Calculated properties

r²SCAN+rVV10 shifted to the HSE06 gap gives tetragonal ClPoSm (space group P4/nmm, tetragonal) (remark: 4f levels left out) a calculated absorption onset relative to the band gap of 0.29 eV, a direct absorption onset at α = 10 μm⁻¹ of 2.40 eV, a direct absorption coefficient at 589 nm of 5.0 per μm and an ideal solar cell efficiency for a 0.5 μm thick absorber with direct absorption only of 20.4 %.